Simulation summary

compound, symmetry, theory, remark, maximum zone-center phonon frequency (no LO-TO splitting) [1/cm]
MgHfPdIn, F-43m, HSE06, without LO-TO splitting, 238